Calculations on MoSi2 in I4/mmm (C11b structure, in tension along [100], other stresses relaxed) with DFT-r2SCAN (remark: this method missed its lab check; in r2SCAN an instability sets in before the peak) yield an ideal tensile strength σ_ideal at the first Cauchy stress maximum of 40.5 GPa and a σ_ideal/E of 0.105. Calculations on an ordered alloy with indium at a site fraction x = 1/6 on the gallium sublattice of GaN in No. 186 (wurtzite structure, neutral Ga5InN6 cell of symmetry P31m, in tension along [0001], other stresses relaxed) with HSE06 on r2SCAN geometries (remark: not checked against measurements; earlier instabilities weren't tested) yield a tensile σ_ideal (estimated at r2SCAN ε_peak) of 31.5 GPa. Calculations on LiTaO3 in R3c (LiNbO3-type structure, in tension along [0001], other stresses relaxed) with DFT-r2SCAN (remark: this method missed its lab check; in r2SCAN an instability sets in before the peak) yield an ideal tensile strength σ_ideal at the first Cauchy stress maximum of 31.7 GPa and a σ_ideal/E of 0.133. With RPBE, we obtain for NbN in No. 225 (in tension along [110], other stresses relaxed) (remark: the same calculation in r2SCAN missed its lab check; in r2SCAN the structure is unstable, or nearly so, even before it's strained; earlier instabilities weren't tested) an ideal tensile strength σ_ideal at the first Cauchy stress maximum of 12.3 GPa. With RPBE, we obtain for an ordered alloy with tin at a site fraction x = 1/2 on the germanium sublattice of Ge in No. 227 (neutral GeSn cell of symmetry F-43m, in tension along [111], other stresses relaxed) (remark: not checked against measurements; earlier instabilities weren't tested) an ideal tensile strength σ_ideal at the first Cauchy stress maximum of 8.15 GPa, an engineering tensile strain at peak stress of 17.5 % and a Δσ_ideal/σ_ideal(pure host) of -25.3 %. With DFT-PBEsol, we obtain for AlRu in No. 221 (under a constant hydrostatic pressure of 4 GPa, in tension along [100], other stresses relaxed, stress and strain counted from the hydrostatic state) (remark: not checked against measurements) an ideal tensile strength σ_ideal at the first Cauchy stress maximum of 24.8 GPa and an engineering tensile strain at peak stress of 15 %. With DFT-r2SCAN, we obtain for C in No. 227 (under a constant hydrostatic tension of 2 GPa, in tension along [111], other stresses relaxed, stress and strain counted from the hydrostatic state) (remark: not checked against measurements) an ideal tensile strength σ_ideal at the first Cauchy stress maximum of 84.5 GPa and an engineering tensile strain at peak stress of 12.5 %. Calculations on Ta in No. 229 (in tension along [100], other stresses relaxed) with RPBE (remark: the same calculation in r2SCAN missed its lab check) yield an ideal tensile strength σ_ideal at the first Cauchy stress maximum of 12.4 GPa.